First-principles data

| Compound | Symmetry | Case | Method | Result |
|---|---|---|---|---|
| Mg2Mn5STe6 | R3m | constrained to the Mg2Zn5STe6 lattice | PBEsol+DMFT | largest lasting moment of a d shell in the paramagnet 4.818 μB; largest instantaneous moment of a d shell 4.837 μB |
| Hf2Mn | I4/mmm | - | PBEsol+DMFT | largest lasting moment of a d shell in the paramagnet 0.532 μB; largest instantaneous moment of a d shell 1.872 μB; mass enhancement of the quasiparticles 1.257 |
| Ti3Se | Cmcm | - | PBEsol+DMFT | largest lasting moment of a d shell in the paramagnet 0.153 μB; largest instantaneous moment of a d shell 1.664 μB; mass enhancement of the quasiparticles 1.221 |
| Zn2RhCu | P4mm | - | PBEsol+DMFT | largest lasting moment of a d shell in the paramagnet 0.069 μB; largest instantaneous moment of a d shell 1.061 μB; mass enhancement of the quasiparticles 1.087 |